{"compound": "one Nb atom on free-standing pristine monolayer InSe", "system": "where it lands, in a periodic sheet of 64 atoms", "method": "HSE06+rVV10 on r2SCAN+rVV10 geometries", "highest occupied eigenvalue aligned to the electrostatic vacuum potential on the atom's side [eV]": -5.42, "E_LUMO − E_vac (atom side) [eV]": -4.23}
{"compound": "the gas-phase reaction SiMe2(NMe2)2 + HF → SiMeF(NMe2)2 + CH4", "method": "PBE0-D3(BJ)", "remark": "not checked against measurements; the barrier from the reactants' complex may be much higher", "ΔH‡ (298 K), one step, relative to separated reactants [kJ/mol]": 128.5, "single-step activation entropy from isolated reactants at T = 298 K, p = 1 bar [J/(mol K)]": -157}
{"compound": "displacement of one H2O from [Co(H2O)6]²⁺(aq) by CHN4⁻(aq) to form [Co(CHN4)(H2O)5]⁺(aq)", "system": "ligand, in any protonation state: tetrazolate", "method": "ωB97M-V/C-PCM//B3LYP-D4 with no outer waters", "remark": "the same calculation in ωB97M-V/SMD missed its lab check", "log10 of the stability constant at 25 °C": 7.3}
{"compound": "the gas-phase dissociative electron attachment e⁻ + Hf(GeH3)Cl3 → HfCl3 + GeH3⁻", "method": "r2SCAN-D4//ωB97X-D3(BJ)", "remark": "not checked against measurements", "reaction threshold energy from thermochemistry at 0 K [eV]": 0.97}